Simulation summary

Q: What does rev-vdW-DF2 give for the reaction Zn(Me-amd)* → Zn* + Me-amd* on Rh(111) (Me-amd: N,N'-dimethylacetamidinate)?
A: The stretched Zn-N bond length in the TS geometry (bond breaking) is 2.41 angstrom, the modulus of the imaginary harmonic frequency of the transition structure on a rigid slab is 48 1/cm, the net Bader charge of the adsorbate at the transition state is 0.07 e and the ZPE correction to the forward barrier is -0.01 eV.

Q: What does HSE06//r2SCAN+rVV10 give for Al2O3 (amorphous, initially bare) after 2-for-1 substitution of Cl for O at 0.9 O sites per square nanometer (1.11 nm² cell) (remark: a rebuilt layer, which a real surface needn't reach; one patch of a glass that a learned potential made)?
A: The vacuum potential energy step change from the unmodified surface, relative to the deep-slab potential is 0.68 eV.

Q: What does B2GP-PLYP-D3(BJ)//ωB97X-D3(BJ) give for the gas-phase dissociative ionization e⁻ + TaCl4(OEt) → TaCl4⁺ + OEt + 2 e⁻ (remark: not checked against measurements; a structure keeps a stray imaginary mode)?
A: The thermodynamic threshold energy at 0 K is 11.31 eV.

Task: estimate the PBE0-D3(BJ)/SMD//B3LYP-D4 result for the wet-etch reaction in which HF2⁻(aq) splits the Si-Cl bond at a residual Cl site of SiO2 represented by the cluster Si(OSiH3)2(OH)-Cl (3 further explicit waters, etchant at 1 mol/L, direct path with no adduct) (remark: this method missed its lab check; the change with temperature is unreliable).
Answer: log10(k_Eyring/s⁻¹) per bond at 80 °C with 1 mol/L etchant 4.6